| Crystal | Symmetry | Method | Wavenumber of the lowest-lying optical phonon at the Brillouin zone centre (negative if imaginary) [1/cm] |
|---|---|---|---|
| BAl2Sb3 | I-4m2, no. 119 | r2SCAN meta-GGA | 61.92 |
| magnesium cadmium aluminum oxide MgCdAl4O8 | F-43m, no. 216 | MACE-MPA-0 (machine-learned potential) | 159.0 |
| yttrium gallium nitride YGaN2 | P3m1, no. 156 | DFT (PBE) | 118.3 |
| CrNbC2 | R-3m | SevenNet-0 (machine-learned potential) | 90.02 |